Calculated properties

At the rev-vdW-DF2 on r²SCAN+rVV10 geometries level, the reaction B-O + HF → B-F + H-O of one molecule with one B-O bond in Si28B6P4O75 model of BPSG with three B and two P for every 14 Si (at one 1.36 Å bond picked as typical, with the attacked B bonded to 3 O, and the leaving O to 1 B and 1 Si at an angle of 124° to the bond) (remark: barely checked against measurements; the glass is a bond-switching model; probably about 0.2 eV too low, to judge by coupled cluster on molecules; the attacked bond doesn't fully break) shows an ETS (vs. free gas + empty glass) of 0.82 eV and a barrier height from the molecule's lowest-energy configuration adjacent to the bond of 1.18 eV.
At the HSE06 level, near-interfacial V_O in Si0.75Ge0.25(001)/SiO2/HfO2 (Si0.75Ge0.25 pseudomorphic to Si) (0.3 Å into the Si0.75Ge0.25 from interface 1, the upper (001) face of Si0.75Ge0.25 against SiO2, total charge 0, reaction: Si-Si + H2O → Si-OH + H-Si) (remark: one path at one site in one model; not checked against measurements) shows a relative energy of the initial state (zero: separated neutral site and H2O gas molecule) of -1.45 eV, an apparent activation energy relative to the separated neutral site and gas-phase H2O of 1.85 eV and a final-state energy relative to the isolated neutral site and gas-phase H2O of 0.16 eV.
According to r2SCAN, S at the Σ11 (113) symmetric tilt grain boundary about [1-10] in bcc Mo (one solute atom per 0.99 nm²) (remark: this method missed its lab check) has an E_seg at the most favorable segregation site, relative to a substitutional site in bulk Mo (negative if bound) of -2.78 eV.
According to HSE06, interstitial hydrogen in amorphous InGaZnO4 quenched at 3 K/ps (168-atom sample no. 1) (remark: a learned potential made the glass; not checked against measurements; the RPA puts such levels lower in energy) has a +1/-1 charge-state transition level measured downward from the CBM (each charge at its preferred site, non-hydride configurations excluded at -1) of -0.95 eV and a CTL (+1/-1) depth from the CBM, most stable site at each charge of -0.66 eV.
According to ωB97M-V without VV10//ωB97X-D3(BJ), gaseous Hf(tBu)Cl3 (name: (tert-butyl)trichlorohafnium) (remark: not checked against measurements) has a mean electronic polarisability at zero frequency of 19.5 Å3.
At the rev-vdW-DF2 level, the reaction Ru(C2H5)(CO)2* → Ru(CO)2* + C2H5* on Ru(0001) shows a dTS(Ru-C), breaking bond of 3.46 Å, a ν‡ (magnitude of the imaginary frequency, fixed slab) of 68 1/cm, a q_ads(TS), net Bader charge of -0.48 e and a ΔZPE‡ (forward) of -0.06 eV.
According to ωB97M-V//ωB97X-D3(BJ), the gas-phase dissociative ionization e⁻ + CF3CHFCF3 → CF3CHF⁺ + CF3 + 2 e⁻ (parent molecule: 1,1,1,2,3,3,3-heptafluoropropane) has a thermodynamic threshold (T = 0 K) of 13.55 eV.
According to r2SCAN, sulfur atom replacing rhodium at the Σ3 [1-10](111) symmetric tilt grain boundary in RhAl of CsCl type (substituting on the most compressed Rh site, one solute atom per 0.61 nm²) (remark: not checked against measurements; the solute relaxes over 1 Å off that site) has a segregation energy E_seg (zero: solute substituting in bulk RhAl, negative: bound) of -1.87 eV.